DFT results

Calculations on a substitutional Te impurity at the Br site (TeBr) in a sheet of ScBr3 (1 in 24) with sX-LDA yield a CBM depth below vacuum of 5.56 eV.